Simulation summary

Calculations on the aqueous oxidation of the Si-C bond of Si(OH)<sub>2</sub>F-CH<sub>3</sub> (a cluster model of a low-k organosilicate) by HO<sub>2</sub>⁻ (3 further explicit waters, etchant at 1 mol/L, multistep oxidation) with B3LYP-D4/C-PCM (remark: this method missed its lab check) yield a free-energy increase ΔG at 25 °C between the two states identified by ωB97M-V as setting the barrier of 116.9 kJ mol⁻¹.
With ωB97X-D3(BJ), we obtain for gaseous Hf(CH3NCH2)(N(CH3)2)2Cp a net dipole moment of 0.84 D.
With HSE06 ΔSCF on r2SCAN+rVV10 geometries, we obtain for a C atom (bonded to 3 H and N; one of 4 alike) of intact adsorbed SiMe2(NMe2)2 on bare Cu2O(111) (coverage 0.81 per nm²) (remark: its lab check passed, but had no case like this; another termination may be more stable; the surface is metastable, as it has a lower form) a C 1s BE (vs. E<sub>vac</sub> of the adsorbate-free surface, one-point calibration to experiment) of 290.96 eV.
With optB88-vdW//rev-vdW-DF2, we obtain for dissociation of H from adsorbed SiHOC(CH<sub>3</sub>)(CHC(CH<sub>3</sub>)(O)), leaving SiOC(CH<sub>3</sub>)(CHC(CH<sub>3</sub>)(O))* with H* also adsorbed, at Pt(111) (remark: the same calculation in rev-vdW-DF2 missed its lab check) a barrier height from the adsorbed reactant to the transition state of 0.50 eV.
Calculations on gaseous ZrI4 (name: zirconium tetraiodide) with binary-encounter-Bethe (BEB) theory on G0W0 levels//ωB97X-D3(BJ) (remark: not checked against measurements) yield a total ionisation cross section σ<sub>ion</sub> for 10 eV electrons of 0.155 Å², a total ionisation cross section σ<sub>ion</sub> for 12 eV electrons of 2.81 Å², a total ionisation cross section σ<sub>ion</sub> for 15 eV electrons of 8.50 Å², a total ionisation cross section σ<sub>ion</sub> for 20 eV electrons of 15.3 Å², a total ionisation cross section σ<sub>ion</sub> for 30 eV electrons of 22.8 Å² and a total ionisation cross section σ<sub>ion</sub> for 50 eV electrons of 26.5 Å².
With harmonic transition-state theory on r2SCAN+rVV10//rev-vdW-DF2, we obtain for the reaction MoHCp(CO)* → MoH(Cp)* + CO* on Mo(110) (remark: the same calculation in rev-vdW-DF2 missed its lab check on barriers; only an estimate, as no saddle converged) a base-10 logarithm of the forward reaction rate constant in s⁻¹ at 200 °C of 3.2, a base-10 logarithm of the forward reaction rate constant in s⁻¹ at 300 °C of 5.0 and a base-10 logarithm of the forward reaction rate constant in s⁻¹ at 400 °C of 6.3.
With r2SCAN on HSE06 geometries, we obtain for Sn on In's site next to Zn on In's site in bixbyite In2O3 (Ia-3) (charge +1, spin 1/2, on the In site with 6 O at a mean 2.19 Å and the In site with 6 O at a mean 2.19 Å, about C1 symmetry, nucleus: O with 3 In at 2.17 to 2.27 Å, with the most spin) (remark: a lower, rearranged state exists; in a test radical the isotropic part was over 25% off the all-electron value) a ¹⁷O isotropic hyperfine coupling constant of -85.8 MHz and a uniaxial hyperfine constant b of the oxygen-17 nucleus (A∥ = a + 2b) of -106 MHz.
Calculations on Be incorporated on the Ga sublattice paired with Be incorporated on the Ga sublattice (Be<sub>Ga</sub>–Be<sub>Ga</sub>) in wurtzite gallium(III) nitride (in its lowest form at each charge) with HSE06 (remark: not checked against measurements) yield an E<sub>f</sub>(strained) − E<sub>f</sub>(unstrained) for q = -1 at E<sub>F</sub> = E<sub>VBM</sub>, hydrostatic ΔV/V<sub>0</sub> = -1.5% of -201 meV, an E<sub>f</sub>(strained) − E<sub>f</sub>(unstrained) for q = -1 at E<sub>F</sub> = E<sub>VBM</sub>, hydrostatic ΔV/V<sub>0</sub> = +1.5% of 184 meV, a change in defect formation energy at -2% biaxial strain in the (001) plane for charge state -1, with the Fermi level at the VBM of -613 meV, a change in defect formation energy at +2% biaxial strain in the (001) plane for charge state -1, with the Fermi level at the VBM of 394 meV, a formation enthalpy change of the defect in charge state -1 with uniaxial loading along [100] to -1% strain, preferred orientation, Fermi energy at the valence-band edge of -139 meV and a formation enthalpy change of the defect in charge state -1 with uniaxial loading along [100] to +1% strain, preferred orientation, Fermi energy at the valence-band edge of 58 meV.
With r2SCAN+rVV10, we obtain for one Ne atom in Ta<sub>2</sub>O<sub>5</sub> (amorphous) (at one cell's lowest site, centred 2.38 Å from the nearest atom of the undisturbed glass, closest contact Ne to O 2.49 Å, at rest) (remark: a learned potential made the glass) a Bader effective charge of neon of -0.03 e, a greatest distance moved by any atom of the glass of 0.12 Å and a host strain energy of 0.03 eV.
With r2SCAN+rVV10, we obtain for the reaction HF(g) → HF(surface, split or whole) on fluorinated α-Al<sub>2</sub>O<sub>3</sub>(0001) (15.3 bridging F/nm²) after adsorption of 4.4 HF/nm² (1.37 nm² cell) (remark: not checked against measurements; a rebuilt layer, which a real surface needn't reach) a mean energy change of the reaction on going from zero to this coverage of -0.82 eV and an average reaction energy from 2.9 per nm² to this coverage of -0.97 eV.
Calculations on SiF<sub>2</sub> on Ir(100) with RPBE//rev-vdW-DF2 (remark: the same calculation in rev-vdW-DF2 missed its lab check) yield an E<sub>ads</sub> (negative if bound) of -2.86 eV and a formation energy relative to HF(g), SiH<sub>4</sub>(g) and H<sub>2</sub>(g) of -3.75 eV.
With PBEsol, we obtain for iron (Im-3m) (in shear on (110) along [001], other stresses relaxed) (remark: past the first instability in PBEsol) a Fe–Fe distance for the most elongated Fe–Fe neighbor pair under 24.5% shear strain of 2.802 Å, a Fe–Fe distance for the most elongated Fe–Fe neighbor pair under 28% shear strain of 2.861 Å, a Fe–Fe distance for the most elongated Fe–Fe neighbor pair under 31.5% shear strain of 2.919 Å and a Fe–Fe distance for the most elongated Fe–Fe neighbor pair under 35% shear strain of 2.977 Å.
Calculations on the reaction NH2* → NH* + H* on Si-terminated Mo5Si3(110) with RPBE//rev-vdW-DF2 (remark: not checked against measurements) yield a ΔE of reaction with adsorbates at infinite separation of -0.06 eV.
Calculations on the reaction HBr(g) → Br(surface) + 1/2 H2(g) on clean Pd(111) surface after uptake of 1.3 Br atoms/nm² (0.79 nm² cell) with rev-vdW-DF2//r2SCAN+rVV10 (remark: r2SCAN+rVV10 missed its lab check; its electronic state is in doubt; r2SCAN+rVV10's magnetism here may be an artefact) yield a mean energy change of the reaction on going from zero to this coverage of -1.44 eV.
With binary-encounter-Bethe (BEB) theory on G0W0 levels//ωB97X-D3(BJ), we obtain for gaseous Zn(NHtBu) (name: (tert-butylamido)zinc) (remark: not checked against measurements) a total ionisation cross section σ<sub>ion</sub> for 8 eV electrons of 0.0484 Å², a total ionisation cross section σ<sub>ion</sub> for 10 eV electrons of 0.599 Å², a total ionisation cross section σ<sub>ion</sub> for 12 eV electrons of 1.24 Å², a total ionisation cross section σ<sub>ion</sub> for 15 eV electrons of 3.06 Å², a total ionisation cross section σ<sub>ion</sub> for 20 eV electrons of 6.77 Å² and a total ionisation cross section σ<sub>ion</sub> for 30 eV electrons of 12.1 Å².
With DD-r2SCAN, we obtain for interstitial Ta in beta-Si3N4 (P63/m) (net spin 2 μB at charge +3 and 3 μB at charge +2) (remark: such barriers missed their lab check, and real ones can be far lower) a classical hole trapping barrier from configuration-coordinate potential energy curves, defect charge +2 before capture of 0.22 eV and a non-radiative hole-capture barrier by Marcus theory, starting from charge state +2 of 0.22 eV.
With DLPNO-CCSD(T)/CBS//B3LYP-D4 plus ωB97M-V/SMD solvation, we obtain for the reaction HOCl + [SiH<sub>2</sub>(OH)(BH<sub>3</sub>)]⁻ = HCl + [SiH<sub>2</sub>(OH)(OBH<sub>3</sub>)]⁻ (aqueous, as written) (undissociated molecules at 1 mol/L in pure water, no explicit solvent) (remark: checked against only a few measurements; continuum solvation is poor at so high a charge) a free energy of reaction ΔG<sub>r</sub> (T = 25 °C) of -398.6 kJ mol⁻¹.
Calculations on N on O's site next to Si on Y's site in cubic Y2O3 (Ia-3) (charge +3, spin 1/2, on the Y site with 6 O at a mean 2.28 Å, about C1 symmetry, nucleus: N with 1 O at 1.38 Å, 1 Si at 1.81 Å and 1 Y at 2.48 Å, part of the defect and with the most spin) with HSE06 yield a local p-channel spin population (PAW-sphere projection) of 0.494 electrons.
With rev-vdW-DF2, we obtain for a single Rh_Al defect 5.4 Å beneath the Al-terminated Al<sub>3</sub>Ti(110) surface a Rh height above the topmost atoms of the clean surface of -5.38 Å, a shift of Rh from its lattice site of 0.02 Å, a shortest Rh–Al distance of 2.65 Å, a shortest Rh–Ti distance of 2.82 Å, a partial charge on Rh from Bader analysis of -2.25 e and a max. host atom displacement of 0.11 Å.
With HSE06, we obtain for a molecule of O<sub>2</sub> occupying an interstice of a low-density amorphous InGaZnO<sub>4</sub> network (mass density 5.24 g/cm³) (remark: a learned potential made the glass; not checked against measurements; only 4 of 8 sites gave a value; it may sooner change its charge at most sites; a lower hop is often missed; one hop doesn't show how mobile it is; the sites that gave a value needn't be typical) a std. dev. among sites neighboring voids of the lowest single-hop E<sub>a</sub> for O<sub>2</sub> migration (charge 0) of 0.67 eV.
Calculations on a Ti atom (in Cl3Ti; bonded to 3 Cl, and to 2 O of the surface) of the adsorbed product of the step TiCl3* → TiCl2* + Cl* (earlier: TiCl4 dissociates at its bond to Cl) on clean (-111) face of ZrO<sub>2</sub> in the monoclinic phase (coverage 0.75 per nm²) with r2SCAN ΔSCF on r2SCAN+rVV10 geometries (remark: not checked against measurements; the product may have lower forms; less sure for a transition metal in a compound) yield a Ti 2p3/2 initial-state shift vs. Ti bound to 4 Cl in TiCl<sub>4</sub>(g) of -0.81 eV.
With HSE06, we obtain for Al on Si's site next to N on O's site in HfSiO4 (I41/amd) (charge +1, spin 1/2, about C1 symmetry, nucleus: N with 1 O at 1.43 Å, 1 Al at 1.94 Å and 1 Hf at 2.15 Å, part of the defect and with the most spin) (remark: this charge is never the stable one) a smallest-magnitude principal value of the ¹⁴N hyperfine tensor of -5.25 MHz, an intermediate-magnitude principal value of the ¹⁴N hyperfine tensor of -6.97 MHz, a principal ¹⁴N hyperfine coupling constant of largest magnitude of 124 MHz and a core polarisation term of the ¹⁴N isotropic HFCC of -43.3 MHz.
Calculations on an O atom (bonded to 4 In; 3.99 Å from the defect) at interstitial H (charge -1; as a hydroxyl; nearest metals Zn at 2.6 Å, Zn at 2.6 Å, In at 2.6 Å, In at 2.6 Å and Ga at 2.7 Å) in amorphous InGaZnO_x (In/Ga/Zn molar ratio 5/1/3) with r2SCAN (remark: such values missed their lab check; a learned potential made the glass; metals trap two of the electrons, and in HSE06 such forms are almost never as stable as charge +1; includes a lasting rearrangement of the glass) yield a ¹⁷O quadrupolar coupling constant C_Q of 2.47 MHz and an EFG asymmetry parameter η of 0.67.
Calculations on Co incorporated on the Mg sublattice (Co<sub>Mg</sub>) in magnesia (Fm-3m) (net spin 3 μB at charge 0 and 2 μB at charge -1) with r2SCAN (remark: this method missed its lab check) yield a trap level E<sub>t</sub> − E<sub>v</sub> (0/-1) of 4.08 eV and a trap depth E<sub>c</sub> − E<sub>t</sub> (0/-1) of 1.61 eV.